Computed values

Compound & Space group & Theory & Result \\
\hline
Ba2ZnB2S6 & C2/m, #12 & r2SCAN & pressure derivative of the band gap -28.6 meV/GPa; theoretical band gap volume deformation potential 1.06 eV; theoretical rate of change of the minimum vertical gap with the natural logarithm of volume 0.80 eV; hydrostatic bulk modulus 37.0 GPa \\
Ag2Nb2(P2O7)3 & P6_3/m, #176 & r2SCAN & pressure derivative of the band gap 2.7 meV/GPa; theoretical band gap volume deformation potential -0.07 eV; theoretical rate of change of the minimum vertical gap with the natural logarithm of volume -0.06 eV; hydrostatic bulk modulus 27.7 GPa \\
InGaSe3 & P6_1, #169 & r2SCAN+rVV10 & pressure derivative of the band gap 41.6 meV/GPa; theoretical band gap volume deformation potential -1.39 eV; theoretical rate of change of the minimum vertical gap with the natural logarithm of volume -1.39 eV; hydrostatic bulk modulus 33.4 GPa \\
C10H12N4O & P2/c & r2SCAN+rVV10 & pressure derivative of the band gap -153 meV/GPa; theoretical band gap volume deformation potential 1.93 eV; theoretical rate of change of the minimum vertical gap with the natural logarithm of volume 1.74 eV; hydrostatic bulk modulus 12.6 GPa \\
CoSc6Br10 & P-1 & r2SCAN+rVV10 & pressure derivative of the band gap -18.3 meV/GPa; theoretical band gap volume deformation potential 0.52 eV; theoretical rate of change of the minimum vertical gap with the natural logarithm of volume 0.40 eV; d(log moment)/d(log volume) 0.42; hydrostatic bulk modulus 28.4 GPa \\
Ca3MgO4 & Pmmm & r2SCAN & pressure derivative of the band gap -4.5 meV/GPa; theoretical band gap volume deformation potential 0.57 eV; theoretical rate of change of the minimum vertical gap with the natural logarithm of volume 0.42 eV; hydrostatic bulk modulus 125 GPa \\
zirconium(IV) iodide (ZrI4) & C2/c, #15 & r2SCAN+rVV10 & pressure derivative of the band gap -238 meV/GPa; theoretical band gap volume deformation potential 2.82 eV; theoretical rate of change of the minimum vertical gap with the natural logarithm of volume 2.82 eV; hydrostatic bulk modulus 11.8 GPa \\
vanadium(III) oxyfluoride (VOF) & Pmn2_1, #31 & r2SCAN+U & pressure derivative of the band gap -10.1 meV/GPa; theoretical band gap volume deformation potential 1.66 eV; theoretical rate of change of the minimum vertical gap with the natural logarithm of volume 1.58 eV; d(log moment)/d(log volume) 0.15; hydrostatic bulk modulus 166 GPa \\
ilmenite-type sodium manganese trichloride & - & r2SCAN+U & pressure derivative of the band gap -49.3 meV/GPa; theoretical band gap volume deformation potential 1.54 eV; theoretical rate of change of the minimum vertical gap with the natural logarithm of volume 1.48 eV; d(log moment)/d(log volume) 0.01; hydrostatic bulk modulus 31.1 GPa \\
ScInS3 & Cmc2_1, #36 & r2SCAN+rVV10 & pressure derivative of the band gap -84.5 meV/GPa; theoretical band gap volume deformation potential 2.95 eV; theoretical rate of change of the minimum vertical gap with the natural logarithm of volume 2.46 eV; hydrostatic bulk modulus 34.9 GPa \\
InTiVF6 & C2/c, #15 & r2SCAN+U & pressure derivative of the band gap -12.7 meV/GPa; theoretical band gap volume deformation potential 0.41 eV; theoretical rate of change of the minimum vertical gap with the natural logarithm of volume 0.48 eV; d(log moment)/d(log volume) 0.01; hydrostatic bulk modulus 32.1 GPa \\
HgP2 & P4_32_12, #96 & r2SCAN & pressure derivative of the band gap 67.0 meV/GPa; theoretical band gap volume deformation potential -4.29 eV; theoretical rate of change of the minimum vertical gap with the natural logarithm of volume -4.18 eV; hydrostatic bulk modulus 64.0 GPa \\
GaPO4 & I-4 & r2SCAN & pressure derivative of the band gap 34.0 meV/GPa; theoretical band gap volume deformation potential -0.85 eV; theoretical rate of change of the minimum vertical gap with the natural logarithm of volume -2.76 eV; hydrostatic bulk modulus 24.9 GPa \\
barentsite (Na7Al(CO3)2(HCO3)2F4) & - & r2SCAN & pressure derivative of the band gap 132 meV/GPa; theoretical band gap volume deformation potential -6.61 eV; theoretical rate of change of the minimum vertical gap with the natural logarithm of volume -6.67 eV; hydrostatic bulk modulus 50.1 GPa \\
6H-Ba3CoSb2O9 & - & r2SCAN+U & pressure derivative of the band gap 8.9 meV/GPa; theoretical band gap volume deformation potential -1.02 eV; theoretical rate of change of the minimum vertical gap with the natural logarithm of volume -0.99 eV; d(log moment)/d(log volume) 0.02; hydrostatic bulk modulus 114 GPa \\
GeSi3O8 & P3_221, #154 & r2SCAN & pressure derivative of the band gap 61.9 meV/GPa; theoretical band gap volume deformation potential -2.56 eV; theoretical rate of change of the minimum vertical gap with the natural logarithm of volume -2.63 eV; hydrostatic bulk modulus 41.4 GPa \\
Sr2BiAlO6 & I4/m, #87 & r2SCAN & pressure derivative of the band gap 53.4 meV/GPa; theoretical band gap volume deformation potential -8.21 eV; theoretical rate of change of the minimum vertical gap with the natural logarithm of volume -8.25 eV; hydrostatic bulk modulus 154 GPa \\
NiAu2GaO6 & C2/c, #15 & r2SCAN+U & pressure derivative of the band gap 27.9 meV/GPa; theoretical band gap volume deformation potential -4.03 eV; theoretical rate of change of the minimum vertical gap with the natural logarithm of volume -4.01 eV; d(log moment)/d(log volume) 1.32; hydrostatic bulk modulus 144 GPa \\
EuTiO3Cl & C2/m, #12 & r2SCAN & pressure derivative of the band gap 4.8 meV/GPa; theoretical band gap volume deformation potential -0.43 eV; theoretical rate of change of the minimum vertical gap with the natural logarithm of volume -0.43 eV; d(log moment)/d(log volume) 0.11; hydrostatic bulk modulus 89.3 GPa \\
C16H32N2O9 & C2, #5 & r2SCAN+rVV10 & pressure derivative of the band gap 121 meV/GPa; theoretical band gap volume deformation potential -2.77 eV; theoretical rate of change of the minimum vertical gap with the natural logarithm of volume -2.96 eV; hydrostatic bulk modulus 22.9 GPa \\
Cs2GeSe2S & C2/m, #12 & r2SCAN+rVV10 & pressure derivative of the band gap 17.4 meV/GPa; theoretical band gap volume deformation potential -0.27 eV; theoretical rate of change of the minimum vertical gap with the natural logarithm of volume -0.47 eV; hydrostatic bulk modulus 15.4 GPa \\
Ba3SrNb2O9 & P-3m1, #164 & r2SCAN & pressure derivative of the band gap 4.1 meV/GPa; theoretical band gap volume deformation potential -0.38 eV; theoretical rate of change of the minimum vertical gap with the natural logarithm of volume -1.01 eV; hydrostatic bulk modulus 92.6 GPa \\
Ca2AlGeAs & P21/m & r2SCAN & pressure derivative of the band gap -18.8 meV/GPa; theoretical band gap volume deformation potential 0.96 eV; theoretical rate of change of the minimum vertical gap with the natural logarithm of volume 0.96 eV; hydrostatic bulk modulus 51.3 GPa \\
C8H20I4N2Pb & P2_1/c, #14 & r2SCAN+rVV10 & pressure derivative of the band gap -52.6 meV/GPa; theoretical band gap volume deformation potential 0.58 eV; theoretical rate of change of the minimum vertical gap with the natural logarithm of volume 0.57 eV; hydrostatic bulk modulus 11.0 GPa \\
ThSe2Br2 & C2/m, #12 & r2SCAN+rVV10 & pressure derivative of the band gap -198 meV/GPa; theoretical band gap volume deformation potential 3.20 eV; theoretical rate of change of the minimum vertical gap with the natural logarithm of volume 2.87 eV; hydrostatic bulk modulus 16.1 GPa \\
ZnCr2O6 & C2/m, #12 & r2SCAN+U & pressure derivative of the band gap -3.6 meV/GPa; theoretical band gap volume deformation potential 0.15 eV; theoretical rate of change of the minimum vertical gap with the natural logarithm of volume 1.47 eV; d(log moment)/d(log volume) 0.10; hydrostatic bulk modulus 41.6 GPa \\
Ag2P2O7 & C2/c, #15 & r2SCAN & pressure derivative of the band gap 0.0 meV/GPa; theoretical band gap volume deformation potential 0.00 eV; d(log moment)/d(log volume) -0.18; hydrostatic bulk modulus 34.0 GPa \\
Ba2SrTe3 & P-3m1, #164 & r2SCAN+rVV10 & pressure derivative of the band gap -63.0 meV/GPa; theoretical band gap volume deformation potential 2.13 eV; theoretical rate of change of the minimum vertical gap with the natural logarithm of volume 1.96 eV; hydrostatic bulk modulus 33.7 GPa \\
MgCu2P4 & Fddd, #70 & r2SCAN & pressure derivative of the band gap 11.4 meV/GPa; theoretical band gap volume deformation potential -1.04 eV; theoretical rate of change of the minimum vertical gap with the natural logarithm of volume -0.99 eV; hydrostatic bulk modulus 90.9 GPa \\
CrW2O6 & P3, #143 & r2SCAN+U & pressure derivative of the band gap -3.4 meV/GPa; theoretical band gap volume deformation potential 0.83 eV; theoretical rate of change of the minimum vertical gap with the natural logarithm of volume 0.76 eV; d(log moment)/d(log volume) 0.17; hydrostatic bulk modulus 241 GPa \\
HfP2S6 & Fdd2, #43 & r2SCAN+rVV10 & pressure derivative of the band gap -218 meV/GPa; theoretical band gap volume deformation potential 2.94 eV; theoretical rate of change of the minimum vertical gap with the natural logarithm of volume 0.24 eV; hydrostatic bulk modulus 13.5 GPa \\
cation-ordered rocksalt trilithium niobate & - & r2SCAN & pressure derivative of the band gap -6.0 meV/GPa; theoretical band gap volume deformation potential 0.63 eV; theoretical rate of change of the minimum vertical gap with the natural logarithm of volume 0.73 eV; hydrostatic bulk modulus 104 GPa \\